Computed values

At the r²SCAN level, Ba2ScAlTe5 [Cmc2_1] shows an optical dielectric constant calculated with r2SCAN of 7.19.
At the r²SCAN level, rhombohedral BiAlO3 [R3c] shows an optical dielectric constant calculated with r2SCAN of 5.43.
According to r²SCAN, Ba2SrWO6 [C2/m] has an optical dielectric constant calculated with r2SCAN of 4.10.
According to r²SCAN, RbP3O8 [P1] has an optical dielectric constant calculated with r2SCAN of 2.03.
At the r²SCAN level, AgBr2 [P-1] shows an optical dielectric constant calculated with r2SCAN of 5.95.
At the r²SCAN level, Rh2O3 (rhodium(III) oxide) [Pbca] shows an optical dielectric constant calculated with r2SCAN of 14.47.
According to r²SCAN, Li3Al2H8(BH4) [P2_1/c] has an optical dielectric constant calculated with r2SCAN of 2.89.
According to r²SCAN, Lu2TeO6 (lutetium tellurate) [P4_2/mnm] has an optical dielectric constant calculated with r2SCAN of 3.84.
According to r²SCAN, α-thorium tetrachloride has an optical dielectric constant calculated with r2SCAN of 3.69.
At the r²SCAN level, orthorhombic magnesium silicon nitride shows an optical dielectric constant calculated with r2SCAN of 4.08.
At the r²SCAN level, K3Ta3O6(BO3)2 [P-62m] shows an optical dielectric constant calculated with r2SCAN of 3.87.
At the r²SCAN level, Rb3LuBr6 [R-3c] shows an optical dielectric constant calculated with r2SCAN of 2.73.
At the r²SCAN level, NaGaBr2Cl2 [Cmcm] shows an optical dielectric constant calculated with r2SCAN of 2.73.
At the r²SCAN level, Na4LiAu3O4 [Pmn21] shows an optical dielectric constant calculated with r2SCAN of 4.03.
According to r²SCAN, YPaBr8 [I-4] has an optical dielectric constant calculated with r2SCAN of 5.30.
At the r²SCAN level, SrGeF4 [Cmcm] shows an optical dielectric constant calculated with r2SCAN of 2.54.